According to DFT-r2SCAN, LiBaMgAlGeN4 (I-4) has a formation energy from the elements of -0.94 eV per atom.

At the DFT-r2SCAN level, Ti2Ag2Al (I4/mmm) shows a formation energy from the elements of -0.17 eV per atom.